DFT-HSE06 gives Al on B's site next to N on B's site in h-BN (P63/mmc) (at the measured lattice, charge +1, spin 1/2, about C1 symmetry, nucleus: B with 3 N at 1.43 to 1.47 Å, 2.48 Å from the atom with the most spin) a ¹¹B quadrupolar coupling constant C_Q of 3.46 MHz, a quadrupolar asymmetry parameter η_Q of 0.33, a local spin population from Voronoi analysis of 0.011 electrons and a N_p↑ − N_p↓ in the atom's PAW sphere of 0.003 electrons.